Simulation summary

Q: What does r²SCAN+rVV10 give for tricarbonyl(trimethylenemethane)ruthenium adsorbed on a full inhibitor layer of ethanol (bound by EtOH + OH* → C2H5O* + H2O; 5.9 per nm²) on amorphous HfO2 with 6.7 OH/nm² (cell footprint 1.19 nm²) (remark: not checked against measurements; one patch of a glass that a learned potential made)?
A: The molecular adsorption energy (negative if bound) is -0.58 eV.

Task: estimate the r²SCAN+rVV10 result for the reaction Ru(cymene)(chd) → Ru(cymene)* + chd* (Ru(cymene)(chd) = (1,3-cyclohexadiene)(p-cymene)ruthenium) at a full inhibitor layer of bis(dimethylamino)dimethylsilane (bound by SiMe2(NMe2)2 → SiC4H12N* + C2H6N*; 1.1 per nm²) on bare TiN(100) surface (cell footprint 1.78 nm²) (remark: an unconfirmed saddle; other bonds change too).
Answer: reacting Ru-C distance at the transition state (shortest of 4) 2.16 Å, reacting Ru-C distance at the transition state (longest of 4) 2.63 Å, reacting Ru-Ti distance at the transition state 2.57 Å and reacting C-Ti distance at the transition state 3.16 Å

Q: What does HSE06-D3(BJ)//r²SCAN+rVV10 give for the reaction Co(C5H5)* + H2 → CoH* + CpH on methylated amorphous SiO2 (a model of SiOCH), with 2.8 Si-CH3 and 1.4 OH per nm², carrying the product of O-H* + CoCp2 → O-Co(C5H5)* + CpH (cell footprint 1.45 nm²) (remark: not checked against measurements; one patch of a glass that a learned potential made; the precursor's own reaction is doubtful; the slab may have a lower form)?
A: The reaction energy (from the separated reactants to the adsorbed products) is 0.82 eV, the reaction energy (from the separated reactants to the separated products) is 1.88 eV and the desorption energy of the gaseous product is 1.06 eV.